Calculated properties

With rev-vdW-DF2, we obtain for BH2OC(CH3)(CHC(CH3)(O))/Ru(0001) a d(B_ads–Ru_surf), shortest of 2.13 Å, a d(H_ads–Ru_surf), shortest of 1.76 Å, a d(O_ads–Ru_surf), shortest of 2.05 Å, a d(C_ads–Ru_surf), shortest of 2.19 Å, a longest B-H bond length in the adsorbate of 1.37 Å and an intra-adsorbate B–O bond length of 1.43 Å.